DFT results

compound; case; functional; force on the TiO group directed back towards the surface at 8.77 fs [eV/Å]; force on the TiO group directed back towards the surface at 18.26 fs [eV/Å]; force on the TiO group directed back towards the surface at 28.79 fs [eV/Å]; force on the TiO group directed back towards the surface at 41.56 fs [eV/Å]; force on the TiO group directed back towards the surface at 54.63 fs [eV/Å]; force on the TiO group directed back towards the surface at 74.28 fs [eV/Å]
TiN(100) with each replaced N exchanged for 2 O, 8.4 per nm², starting from the bare surface; recoil ejection of TiO from the surface, outward-normal kick to the whole TiO group incl. shared ligands, 1 Ti-N, 3 Ti-O and 2 O-Ti bonds to the surface, Ti 2.55 Å below the highest atom, 0.71 nm² cell, 0 K, one trajectory, 12.57 eV recoil; r²SCAN molecular dynamics; 2.89; 4.66; 4.97; 3.93; 2.92; 1.46